First-principles data

At the DFT-PBEsol level, trigonal BeZn5Se6 [P3m1] (remark: without LO-TO splitting) shows a highest phonon wavenumber at q = 0 (without LO–TO splitting) of 514 cm-1.
At the DFT (LDA) level, monoclinic CsGaTe2 [C2] shows a computed direct gap Eg,dir of 1.558 eV.
According to DFT (r2SCAN), CsCdP [P4/nmm] has a CBM effective mass of 0.27 m_e.
According to GW (G₀W₀@r2SCAN), rhombohedral CsK2BiF6 [R3] has a computed direct gap Eg,dir of 7.780 eV.
At the DFT (LDA) level, trigonal Co2Al3 [P-3m1] (remark: without LO-TO splitting) shows a highest phonon wavenumber at q = 0 (without LO–TO splitting) of 405 cm-1.
According to DFT (r2SCAN), trigonal B2Al4Sb5As [P3m1] has an enthalpy of formation of 0.03 eV atom⁻¹.
According to MACE-MPA-0+D3(BJ) (machine-learned potential), orthorhombic AsTaO4 [Pnc2] has a V/N of 12.8 Å^3/atom.
According to DFT-PBEsol, rhombohedral CdZn6S7 [R3m] has an enthalpy of formation of -0.79 eV atom⁻¹.